* Ni10Al2Se3S in Amm2: SevenNet-l3i5 (machine-learned potential) (remark: doubtful: it includes the strain energy of another functional's geometry) energy of mixing from Ni5AlSe2 and Ni5AlS2 in the I4/mmm structure -0.048 meV/atom